DFT results

* Au$_{2}$Cu$_{4}$Sn$_{5}$Bi in No. 156, neutral Cu vacancy defect (next to 3 Bi, 2 Cu and 3 Sn), 36-atom simulation cell: HSE06 density of states within about 0.4 eV of the Fermi level 0.307 states/eV per atom
* La$_{3}$Y$_{2}$ScTe$_{6}$ in No. 12, neutral Te-on-Y antisite, 36-atom simulation cell: HSE06 density of states within about 0.4 eV of the Fermi level 0.464 states/eV per atom
* Ti2NbZn in I4/mmm, (100) surface, 5.9 Å film: r²SCAN density of states within about 0.2 eV of the Fermi level 1.193 states/eV per atom
* L12 MnNi$_{3}$(311) slab, 4.2 Å thick film: HISS (remark: doubtful: it includes the strain energy of another functional's geometry) surface energy 1.84 J/m2
* KNa$_{2}$Au$_{3}$AsP in No. 160: LDA volume 22.1 Å³/atom
* CaOBr, Br-site Se in a sheet, 1 in every 8 substituted: GGA-PBEsol net spin moment of the cell 1 μB, largest spin moment on one atom 0.640 μB
* PdW$_{15}$ in No. 65, middle dopant pair: r²SCAN (remark: doubtful) interaction energy of the pair (negative for attraction) -0.106 eV
* PbCd$_{4}$Te$_{5}$(100) slab in No. 44, 9.2 Å thick film: vdW-DF3-opt2 calculated band gap 1.24 eV
* bismuth pyrotitanate(110) slab in No. 12, 5.6 Å thick film: r²SCAN calculated smallest direct gap 3.064 eV; vs experimental value: bulk Bi2Ti2O7 (Fd-3m): band gap = 3.0 eV
* Ti2NiPd5 in I4/mmm: GGA-PBEsol energy of formation -0.62 eV/atom
* PtSbTe(001) slab in No. 198, 6.5 Å thick film: r²SCAN mean distance to the nearest neighbour 2.665 Å, distance between the film's outermost nuclei 4.923 Å, shortest distance between two atoms 2.634 Å
* spinel magnesium orthogermanate: r2SCAN+D3(BJ) energy of formation -2.67 eV/atom
* Pb3SnS3Se in R3m: PET-OMAD-S (machine-learned potential) bulk modulus 53 GPa
* BaCuSn$_{3}$(100) slab in No. 107, 7.3 Å thick film: GGA-PBEsol mean distance to the nearest neighbour 2.812 Å, distance between the film's outermost nuclei 5.054 Å, shortest distance between two atoms 2.534 Å
* IrCo(10$\bar{1}$0) slab in No. 164, 6.9 Å thick film: GGA-PBEsol density of states within about 0.2 eV of the Fermi level 1.323 states/eV per atom, spin polarisation near the Fermi level -23.19 %, largest spin moment on one atom 1.835 μB
* ZrW4Mo5 in P4/mmm, (110) surface, 6.7 Å film: GGA-PBEsol surface energy 3.16 J/m2
* Ba$_{2}$TiSnO$_{6}$ in No. 123: GGA-PBEsol elastic constant C44 109.6 GPa, Poisson's ratio (Hill average) 0.237, longitudinal speed of sound in a polycrystal 6.768 km/s, transverse speed of sound in a polycrystal 3.973 km/s, elastic Debye temperature 553.3 K
* Fe$_{5}$Co$_{6}$Al, (001)-oriented slab, parent-cubic {110} orientation, with a thickness of about 12 Å: PBEsol+DMFT largest lasting moment of a d shell in the paramagnet 2.634 μB, largest instantaneous moment of a d shell 2.825 μB
* SrLaPt$_{2}$P$_{2}$ in No. 164, neutral Sr-on-La antisite, 24-atom simulation cell: r²SCAN density of states within about 0.4 eV of the Fermi level 0.366 states/eV per atom
* PdNiF6 in R-3, (11-20) surface, 9.8 Å film: r²SCAN net moment 0.25 μB/atom
* Ti$_{3}$Nb$_{2}$C$_{2}$N$_{3}$ in No. 139, N-site B (next to 2 Nb and 4 Ti), 1 in every 15 substituted: vdW-DF2 (remark: doubtful: it includes the strain energy of another functional's geometry) substitution energy 1.42 eV
* SnPtS2Se2 in Cm: r2SCAN+D3(BJ)-ATM+SOC calculated band gap 0.74 eV
* TiMoC$_{2}$ in No. 166: r²SCAN energy of formation -0.58 eV/atom
* Y3Ni2Zn in P4/mmm, (101) surface, 9.7 Å film: r²SCAN surface energy 1.52 J/m2
* Pd$_{2}$SnP(100) slab in No. 62, 13.8 Å thick film: r2SCAN+SOC density of states within about 0.2 eV of the Fermi level 0.386 states/eV per atom
* ordered Ga$_{0.875}$Al$_{0.125}$Te$_{0.5}$Se$_{0.5}$ in No. 156, neutral Se-on-Ga antisite (site 6 of 7), 48-atom simulation cell: r2SCAN+D3(BJ) net spin moment of the cell 1 μB, largest spin moment on one atom 0.165 μB
* Cs$_{3}$H$_{2}$F in No. 71: PET-MAD-S 1.6+D3(BJ) (machine-learned potential) volume 29.3 Å³/atom
* Mg3NiIn3Ge2 in P31m, neutral In vacancy, 27-atom cell, from the pure elements: r²SCAN (remark: doubtful) defect formation energy 1.02 eV
* ordered In$_{0.6}$Al$_{0.4}$As$_{0.8}$Sb$_{0.2}$ in No. 44: r²SCAN calculated smallest direct gap 0.634 eV
* L12 Ni$_{3}$Ge(111) slab, 6.1 Å thick film: LDA (remark: doubtful) work function 5.19 eV
* K$_{2}$P$_{3}$ in No. 70, neutral K vacancy defect (10-fold site), 40-atom simulation cell: r²SCAN mean outward shift of the defect site's first shell of neighbours 0.009 Å, largest shift of a host atom 0.103 Å
* Ti$_{3}$NiS$_{6}$ in No. 163, Ni-site Co, 1 in every 4 substituted: r²SCAN lattice constant a 5.872 Å, lattice constant c 11.26 Å, mean distance from the doped site to its 6 nearest neighbours 2.329 Å, change in volume per atom -0.651 %